At the HSE06 (partly with r²SCAN force constants) + T-matrix and Boltzmann transport level, a La_Ga center in GaInO₄Zn (R3m, no. 160) (ordered structure, neutral charge state, defect concentration 1×10²⁰ cm⁻³) (remark: the same calculation in r2SCAN missed its lab check; the real, disordered material conducts heat much less well) shows an avg. phonon-defect relaxation rate 1/τ_def (f = 0.5 THz) of 0.020 ns⁻¹ and an avg. phonon-defect relaxation rate 1/τ_def (f = 1.5 THz) of 6.0 ns⁻¹.